At the MACE-MPA-0 (machine-learned potential) level, bcc Ta shows an isotropic shear modulus μ (Hill approximation) of 34.28 GPa, a VRH Young's modulus of 97.35 GPa, a C11 of 240.6 GPa, a C12 of 183.9 GPa, a C44 of 38.96 GPa and a Poisson's ratio νH in the Hill approximation of 0.420. When Ta (Im-3m) is measured, the shear modulus is 68.61 GPa (cubic, 298 K), the Young's modulus is 180 GPa (grade Ta-GS), the C11 is 261 GPa (bcc), the C12 is 158 GPa (bcc, single crystal), the C44 is 82 GPa (bcc) and the Poisson's ratio is 0.342 (bcc).
At the SevenNet-0 (machine-learned potential) level, Al1 As1 P1 Tl1 (space group P3m1, no. 156) shows an isotropic shear modulus μ (Hill approximation) of 19.23 GPa, a VRH Young's modulus of 52.01 GPa, a C11 of 89.13 GPa, a C12 of 43.74 GPa, a C13 of 42.26 GPa and a C33 of 93.67 GPa.
According to SevenNet-l3i5 (machine-learned potential), In3PAs2 (space group I-4m2) has an isotropic shear modulus μ (Hill approximation) of 24.89 GPa, a VRH Young's modulus of 64.07 GPa, a C11 of 85.15 GPa, a C12 of 25.90 GPa, a C13 of 37.69 GPa and a C33 of 78.52 GPa.
At the SevenNet-0 (machine-learned potential) level, In1 O3 Sc1 (space group R32, no. 155) shows an isotropic shear modulus μ (Hill approximation) of 59.65 GPa, a VRH Young's modulus of 159.1 GPa, a C11 of 256.9 GPa, a C12 of 140.6 GPa, a C13 of 111.0 GPa and a C33 of 209.8 GPa.